AlPd$_{4}$Sc$_{5}$ [P4/mmm], (101) surface, t$_{film}$ = 9.7 Å; DFT-r2SCAN; average DOS within approximately ±0.2 eV of the Fermi level 0.727 states/eV per atom
Ag$_{2}$SiSe$_{3}$ [Cmc2$_{1}$]; DFT-HSE06; unit-cell parameter a 12.34 Å; lattice parameter b 7.326 Å; lattice parameter c 6.658 Å; crystallographic density D$_{x}$ 5.308 g/cm3; mean nearest-neighbor separation 2.385 Å; minimum atomic pair distance r$_{min}$ 2.232 Å
Sn$_{2}$Mg$_{25}$Te$_{27}$ [Imm2], middle dopant pair; DFT (LDA); calculated width of the largest electronic gap close to E$_{F}$ 1.153 eV; calculated gap between the highest occupied and lowest unoccupied levels 1.153 eV
EuI2 [Pbca], Br substituting for I (3-fold site), 1 in 16; MACE-MPA-0+D3(BJ) (machine-learned potential); substitution energy E$_{sub}$ -0.47 eV
ScSbSe$_{2}$Te [P1]; r2SCAN+D3(BJ); unit-cell parameter a 3.967 Å; lattice parameter b 7.187 Å; lattice parameter c 10.16 Å
Cu$_{2}$NaKTe$_{2}$ [P$\bar{3}$m1], (11$\bar{2}$0) surface, t$_{film}$ = 6.6 Å; DFT-PBEsol; surface formation energy 0.45 J/m2
Sr3Mg4Au4 [Immm], neutral Mg-on-Sr antisite (14-fold site), 33-atom cell, from the pure elements; DFT-PBEsol; formation enthalpy 1.33 eV
TiHf$_{4}$N$_{4}$ [I4/m]; PET-MAD-S 1.6 (machine-learned potential); C44 120.4 GPa; isotropic Poisson ratio (VRH) 0.230; longitudinal acoustic velocity (polycrystalline average) 5.722 km/s; transverse wave speed c$_{T}$ in a polycrystalline solid 3.388 km/s; Θ$_{D}$ (elastic) 482.3 K
InTl$_{2}$N$_{3}$O$_{6}$ [C2]; DFT-r2SCAN; average nearest-neighbor distance around Tl (CN = 10) 3.054 Å; average nearest-neighbor distance around In (CN = 10) 3.050 Å
SnGa$_{3}$Cu$_{4}$Sr$_{2}$ [P$\bar{4}$m2], neutral Ga vacancy (VGa) (4-fold site), 30-atom simulation cell; DFT-r2SCAN; average DOS within approximately ±0.4 eV of the Fermi level 0.440 states/eV per atom
AgSn [I4/m], (110) surface, 15.0 Å film; HSE12s; calculated VBM–CBM gap 0.00 eV
CuNi$_{2}$Ti [P4/mmm]; DFT (LDA); calculated VBM–CBM gap 0.00 eV